First-principles data

## reaction AlH2(hfac)* → AlH(hfac)* + H* on Ru(0001), hfac: hexafluoroacetylacetonate
harmonic transition-state theory on RPBE//rev-vdW-DF2 results
base-10 logarithm of the forward reaction rate constant in s⁻¹ at 200 °C: 12.8
base-10 logarithm of the forward reaction rate constant in s⁻¹ at 300 °C: 12.8
base-10 logarithm of the forward reaction rate constant in s⁻¹ at 400 °C: 12.8
log10 of the backward rate constant in site⁻¹ s⁻¹ at 300 °C and unit coverages: 11.3
log10 of the reactive sticking coefficient at 300 °C: 0.0

## *BH2Br → *BH2 + *Br over Mo(321)
harmonic transition-state theory on r²SCAN+rVV10//rev-vdW-DF2 results
remark: the same calculation in rev-vdW-DF2 missed its lab check on barriers
base-10 logarithm of the forward reaction rate constant in s⁻¹ at 200 °C: 12.7
base-10 logarithm of the forward reaction rate constant in s⁻¹ at 300 °C: 12.7
base-10 logarithm of the forward reaction rate constant in s⁻¹ at 400 °C: 12.7
log10 of the backward rate constant in site⁻¹ s⁻¹ at 300 °C and unit coverages: -2.4
log10 of the reactive sticking coefficient at 300 °C: 0.0